Calculated properties

We ran MACE-MPA-0 (machine-learned potential) on B4CO4 [I-4] and found that its lowest optical phonon at the zone centre (negative if imaginary) is 328.7 cm⁻¹.
We ran PET-MAD-S 1.6 (machine-learned potential) on CaPt2Ga2 [P4/nmm] and found that its lowest optical phonon at the zone centre (negative if imaginary) is 43.31 cm⁻¹.
When Ti$_{3}$Co$_{5}$Al$_{2}$ [#123] is calculated with SevenNet-0 (machine-learned potential), the lowest optical phonon at the zone centre (negative if imaginary) is 67.59 cm⁻¹.
We ran DFT-PBEsol on NbNi$_{2}$ [#139] and found that its lowest optical phonon at the zone centre (negative if imaginary) is 189.5 cm⁻¹.
When TlCrOsO$_{6}$ [#149] is calculated with DFT-PBEsol, the lowest optical phonon at the zone centre (negative if imaginary) is 26.07 cm⁻¹.
We ran PET-MAD-S 1.6 (machine-learned potential) on Ag$_{4}$Al$_{5}$ [#2] and found that its lowest optical phonon at the zone centre (negative if imaginary) is 67.89 cm⁻¹.
When HfFeGe [#129] is calculated with MACE-MPA-0 (machine-learned potential), the lowest optical phonon at the zone centre (negative if imaginary) is 83.36 cm⁻¹.
We ran PET-MAD-S 1.6+D3(BJ) (machine-learned potential) on Ac$_{2}$S$_{2}$Te [#164] and found that its lowest optical phonon at the zone centre (negative if imaginary) is 54.89 cm⁻¹.
We ran SevenNet-0 (machine-learned potential) on ZrAu$_{2}$Ga [#225] and found that its lowest optical phonon at the zone centre (negative if imaginary) is 61.35 cm⁻¹.
We ran DFT-PBEsol on MoRu$_{4}$Al$_{3}$ [#139] and found that its lowest optical phonon at the zone centre (negative if imaginary) is 143.3 cm⁻¹.
When IrNi$_{3}$ [#123] is calculated with DFT-PBEsol, the lowest optical phonon at the zone centre (negative if imaginary) is 129.9 cm⁻¹.
We ran rVV10 on PbMn$_{2}$I$_{6}$ [#12] and found that its lowest optical phonon at the zone centre (negative if imaginary) is 25.47 cm⁻¹.
When CoAl$_{12}$ [#204] is calculated with DFT-PBEsol, the lowest optical phonon at the zone centre (negative if imaginary) is 143.1 cm⁻¹.
We ran SevenNet-0 (machine-learned potential) on SbVO$_{4}$ [#14] (remark: not the ground state) and found that its lowest optical phonon at the zone centre (negative if imaginary) is 127.2 cm⁻¹.
When MgCrO$_{3}$ [#148] is calculated with MACE-MPA-0 (machine-learned potential), the lowest optical phonon at the zone centre (negative if imaginary) is 173.3 cm⁻¹.
We ran DFT-PBEsol on SrPd$_{4}$In$_{6}$ [#121] and found that its lowest optical phonon at the zone centre (negative if imaginary) is 46.79 cm⁻¹.